Computed values

HSE06 ΔSCF on r2SCAN+rVV10 geometries run on fluorinated monoclinic HfO2(-111), with 18.3 F per nm², surface Hf atom (bonded to 4 F and O, and to 2 N of the adsorbate; 0.3 Å above the adsorbate-free surface's top heavy atom) beside intact adsorbed Sn(NMe2)4, coverage 0.76 per nm² (remark: its lab check passed, but had no case like this; the surface is metastable, as it has a lower form; a bond of the surface opens; less sure, as electrons probably drifted into a level that the hole pulls down; less sure for a transition metal in a compound) finished: Hf 4f7/2 binding energy shift relative to the substrate peak = 0.86 eV